Computed values

R-Nb2O5 (space group C2/m)
functional: r2SCAN with HSE06 band edges
p-type doping limit above the VBM: 1.64 eV
n-type doping limit below the CBM: 0.22 eV

In7GaO12 (space group C2/c)
functional: r2SCAN with HSE06 band edges
p-type doping limit above the VBM: 1.10 eV
n-type doping limit below the CBM: -2.03 eV

CdSiP2 chalcopyrite
functional: r2SCAN with HSE06 band edges
p-type doping limit above the VBM: -0.07 eV
n-type doping limit below the CBM: -0.09 eV

HgCd2S3 (space group #9)
functional: r2SCAN+rVV10 with HSE06 band edges
p-type doping limit above the VBM: 0.00 eV
n-type doping limit below the CBM: -0.53 eV

Ga2TeSe4 (space group #87)
functional: r2SCAN+rVV10 with HSE06 band edges
p-type doping limit above the VBM: 0.33 eV
n-type doping limit below the CBM: 0.92 eV

BaAgScSe3 (space group P21/m)
functional: r2SCAN+rVV10 with HSE06 band edges
p-type doping limit above the VBM: -0.38 eV
n-type doping limit below the CBM: 0.42 eV

Y3BiO3 (space group #12)
functional: r2SCAN with HSE06 band edges
p-type doping limit above the VBM: -1.34 eV
n-type doping limit below the CBM: 0.22 eV

SrBe2N2 (space group #140)
functional: r2SCAN with HSE06 band edges
p-type doping limit above the VBM: 0.39 eV
n-type doping limit below the CBM: -0.96 eV

InVO4-III
functional: r2SCAN with HSE06 band edges
remark: only lower bounds
p-type doping limit above the VBM: 1.44 eV
n-type doping limit below the CBM: 0.12 eV

ordered PbZr0.5Ti0.5O3 (space group #99)
functional: r2SCAN with HSE06 band edges
remark: only lower bounds
p-type doping limit above the VBM: 0.94 eV
n-type doping limit below the CBM: 0.91 eV

La2SiO5 (space group #14)
functional: r2SCAN with HSE06 band edges
p-type doping limit above the VBM: 1.15 eV

type-II clathrate Ge (space group #227)
functional: r2SCAN with HSE06 band edges
p-type doping limit above the VBM: -0.22 eV
n-type doping limit below the CBM: -1.01 eV

CuGa2AsTe2 (space group #119)
functional: r2SCAN+rVV10 with HSE06 band edges
p-type doping limit above the VBM: -0.38 eV
n-type doping limit below the CBM: 0.38 eV

Cu2MgSiTe4 (space group #121)
functional: r2SCAN+rVV10 with HSE06 band edges
p-type doping limit above the VBM: -0.07 eV
n-type doping limit below the CBM: 0.97 eV

Ca2MgWO6 (space group P21/c)
functional: r2SCAN with HSE06 band edges
remark: only lower bounds
p-type doping limit above the VBM: 1.89 eV
n-type doping limit below the CBM: 0.00 eV

SrGa2Si2O8 feldspar
functional: r2SCAN with HSE06 band edges
remark: only lower bounds
p-type doping limit above the VBM: 2.72 eV